[B3LYP] In2AlAs2Sb (P3m1) (remark: doubtful: the run may have ended in a false, metastable or unconverged electronic or spin state): calculated smallest direct gap = 0.418 eV